Computed values

With r2SCAN-D4/SMD//B3LYP-D4 with 12 explicit outer waters, we obtain for the complexation equilibrium [Sr(H2O)9]²⁺ + C4H4O6²⁻ ⇌ [Sr(C4H4O6)(H2O)6] + 3 H2O in water (ligand, in any protonation state: L-tartrate) (remark: the same calculation in ωB97M-V/SMD missed its lab check; the method's mean absolute error on like measurements is 1.9 log units) a log K for binding at 25 °C of 0.5.

Calculations on the reaction Ru(cod)(CO)3(g) + 2 CH3OH(g) → Ru(s) + 4 C2H4(g) + 2 HCHO(g) + 3 CO(g) (cod: 1,5-cyclooctadiene) with rev-vdW-DF2 (remark: this method missed its lab check, putting depositions too far uphill) yield an E_elec(products) − E_elec(reactants) of 6.12 eV, a ΔG at 200 °C with each gas at 1 bar of 0.86 eV, a ΔG at 300 °C with each gas at 1 bar of -0.10 eV and a ΔG at 400 °C with each gas at 1 bar of -1.05 eV.

With ωB97X-D3(BJ), we obtain for the gas-phase ligand exchange SiCl(CH3)3 + AlH3 → SiHCl(CH3)2 + AlH2(CH3) a length of the first reactant's silicon–carbon bond undergoing reaction of 1.86 Å, a Si-C Mayer BO (reacting bond, reactant 1) of 1.15, a Hirshfeld charge of Si in the first reactant of 0.39 e, a length of the reacting Al–H bond in the second reactant of 1.59 Å, a Mayer bond order in reactant 2 of the Al–H bond involved in the reaction of 0.95 and a Hirshfeld partial charge on the Al atom of the second reactant of 0.49 e.

Calculations on Si substituting for N in free-standing single-layer h-BN with rev-vdW-DF2 (remark: depends on the cell's size; a lower bound, as the guest's own compounds aren't counted; not checked against measurements) yield a formation energy of the neutral defect under B-rich conditions, with μ_Si referenced to diamond-structure Si of 4.96 eV and a formation energy of the neutral defect under N-rich conditions, with μ_Si referenced to diamond-structure Si of 7.51 eV.

With harmonic transition-state theory on r2SCAN+rVV10//rev-vdW-DF2, we obtain for the reaction SiCl3CH2CHCH2* → CH2CHCH2* + SiCl3* on Ni/Si-terminated NiSi(111) (remark: the same calculation in rev-vdW-DF2 missed its lab check on barriers; only an estimate, as no saddle converged) a log10(kf/s⁻¹) at 200 °C of -10.6, a log10(kf/s⁻¹) at 300 °C of -6.3, a log10(kf/s⁻¹) at 400 °C of -3.3, a 300 °C reverse rate constant per site at unit coverages, log10(k/s⁻¹) of -16.0 and a base-10 logarithm of the reactive sticking coefficient at 300 °C of -8.1.

With ωB97M-V//ωB97X-D3(BJ), we obtain for gaseous Ga(NCO)2⁻ (anion of: bis(isocyanato)gallium) a ground-state 2S + 1 value of 1.

Calculations on an O interstitial in o-hafnia (Pca21) (charge +1, spin 1/2, about C1 symmetry, nucleus: O with 3 Hf at 2.06 to 2.16 Å, 3.38 Å from the atom with the most spin) with r2SCAN on HSE06 geometries (remark: this charge is never the stable one; the electron may be partly the host's own; in a test radical the isotropic part was over 25% off the all-electron value) yield an a_iso(¹⁷O) of -6.14 MHz and a ¹⁷O anisotropic HFCC A_aniso (A∥ = A_iso + 2A_aniso) of -5.23 MHz.

With LAK on r2SCAN geometries, we obtain for an O atom (bonded to 2 In and 1 Zn; 1.92 Å from the defect) at interstitial H (charge +1; as a hydroxyl; nearest metals Zn at 2.3 Å, In at 2.7 Å, In at 2.7 Å, In at 2.8 Å and Zn at 3.0 Å) in a-InGaZnO4 obtained at a quenching rate of 3 K ps⁻¹ (remark: such values missed their lab check; a learned potential made the glass) a ¹⁷O quadrupole coupling constant (C_Q) of 4.11 MHz.

With r²SCAN, we obtain for C2/m β-Ga2O3 with 2.78% Cl-for-O substitution (1.6×10²¹ dopants per cm³) (neutral dopant in a periodic supercell, site coordinated by 3 Ga (1 tetrahedral), undoped r2SCAN lattice parameters, Cs site symmetry, without SOC) (remark: not checked against measurements) a Fermi energy above the conduction band edge for jellium doping of the pure host to the same electron density of 1.364 eV.

With PBE0-D3(BJ)//ωB97X-D3(BJ), we obtain for gaseous NiCl2(SMe2) (name: dichloro(dimethyl sulfide)nickel) (remark: not checked against measurements; a ground state's spin is unsure) an IP_ad of 9.05 eV.

With PBEsol on r2SCAN+rVV10 geometries, we obtain for the 8-formula-unit CaTiO3 perovskite supercell with 3 Y substituted for Ca and 3 Al for Ti (one SQS supercell relaxed to zero stress, P1 symmetry, pseudocubic a ≤ b ≤ c) (remark: this method missed its lab check) an optical relative permittivity parallel to a of 5.32, an ε∞ along b of 5.39 and an optical dielectric constant along the c axis of 5.27.

Calculations on the m-ZrO2(-111)-supported Ru_3 cluster (bare support) (lowest-energy structure found, unreacted with the surface) with GGA-PBEsol (remark: the same calculation in r2SCAN+rVV10 missed its lab check; a cluster changed between flat and heaped in this method; its magnetic state differs between methods; the flat form isn't level) yield a formation energy per atom relative to the bulk metal of 3.12 eV and a cohesive energy per atom of the adsorbed cluster, including its bonding to the surface, vs. free atoms (positive = bound) of 4.65 eV.

With ωB97M-V//r2SCAN+rVV10, we obtain for the reaction aniline → NHPh* + H* (by N-H scission, opening one of the surface's Si-Si bonds) on (2×1)-reconstructed Si(100) with each dimer capped by one OH and one H (OH groups all on the same side of the row) (1.18 nm² surface unit cell) (remark: r2SCAN+rVV10 missed its lab check on barriers; the saddle covers only part of the step) an activation barrier from the adsorbed state of 1.17 eV and a saddle-point energy relative to the isolated reactants of 0.40 eV.

With rev-vdW-DF2//r2SCAN+rVV10, we obtain for initially bare Ag(100), after adsorbing 6.0 Br per nm² (1.33 nm² cell) (remark: r2SCAN+rVV10 missed its lab check on level shifts) a surface work function of 5.68 eV and a Δφ vs. the unmodified surface of 1.15 eV.

With LAK on r2SCAN geometries, we obtain for an O atom (bonded to 2 In and 1 Ga; 2.88 Å from the defect) at interstitial H (charge +1; as a hydroxyl; nearest metals Ga at 2.4 Å, In at 2.5 Å, Ga at 2.7 Å, Ga at 2.8 Å and In at 3.2 Å) in amorphous indium gallium zinc oxide with an atomic ratio of In:Ga:Zn = 2:2:1 (remark: such values missed their lab check; a learned potential made the glass) a ¹⁷O quadrupole coupling constant (C_Q) of 4.96 MHz.

Calculations on 6.9 Si atoms per nm² between two CsCl-type NiAl(110) crystals (from bottom to top, no twist between close-packed directions) with GGA-PBEsol (remark: the same calculation in r2SCAN missed its lab check; an idealized interface; the parted faces rebuild; a lower structure may exist) yield a W_sep at the weakest cut of 3.41 J/m².

With a collision-limit estimate on CCSD(T)//PBE0-D3(BJ), we obtain for the gas-phase reaction Ta(CH2Ph)Cl4 → TaCl4 + CH2Ph (remark: not checked against measurements) a log10 k∞ (s⁻¹), upper bound, 200 °C of -1.7, a log10 k∞ (s⁻¹), upper bound, 300 °C of 2.1 and a log10 k∞ (s⁻¹), upper bound, 400 °C of 4.8.

Calculations on gaseous SnCl3(OCH2CF3) (name: trichloro(2,2,2-trifluoroethoxo)tin) with ωB97X-D3(BJ) yield a Hirshfeld charge on Sn of 0.62 e, a Hirshfeld charge on each Cl atom of -0.14 e and a Hirshfeld charge on the 2,2,2-trifluoroethoxo ligand of -0.19 e.

Calculations on the electron-impact fragmentation of ZrHCl2 gas into the cation ZrCl2⁺ and the atomic anion H⁻ with PBE0-D3(BJ)//ωB97X-D3(BJ) (remark: not checked against measurements) yield a thermodynamic energy threshold E_thr at 0 K of 9.59 eV.

With r²SCAN, we obtain for a complex of an O monovacancy and a S-on-O substitution in quartz (silica) (P3221) (M_tot = 1 μ_B at q = -1, M_tot = 0 μ_B at q = -2, metastable state at q = -1) (remark: the same atoms are lower as another defect; it has rearranged away from the named sites; such energies were too low in their lab check) a vertical absorption energy for exciting an electron from the defect at charge -2 to the conduction band of 3.35 eV and a vertical transition energy for radiative hole capture, initial charge state -2 of 3.26 eV.

With LDA on r2SCAN+rVV10 geometries, we obtain for a free-standing wurtzite (P6_3mc) GaN(10-10) slab with 6 cation layers (2 by 1 cell, each surface having taken up 5 H2O for every 33 Å²) (remark: the same calculation in r2SCAN+rVV10 missed its lab check) an E_surf (mean of both faces, relative to the crystal and free H2O at 0 K) of -2.1 J/m² and an adsorption energy per H2O relative to the bare film (negative if favorable) of -1.672 eV.

With PBE0-D3(BJ)//ωB97X-D3(BJ), we obtain for the gas-phase reaction CH3CH2SH + cyclo[NHSiH2NHSiH2] → CH3CH2SSiH2NHSiH2NH2 (second reactant: a molecular model of a silazane ring of two Si; surface modeled: silicon nitride) (remark: not checked against measurements; a structure keeps a stray imaginary mode) a reaction enthalpy ΔHr (298 K) of -98.5 kJ/mol.

With GGA-PBEsol, we obtain for anatase TiO2 with 1 Zn for Ti and 1 interstitial Zn in 8 formula units (lowest arrangement found, stress-free, space group P1) (remark: not checked against measurements) a calculated Eg of 2.1 eV.

With r2SCAN-D4//ωB97X-D3(BJ), we obtain for gaseous MoOCl2 (name: dichlorooxomolybdenum) (remark: the singlet is spin-contaminated, so the true gap is probably about twice this) a relative electronic energy of the singlet (triplet = 0) of 0.18 eV.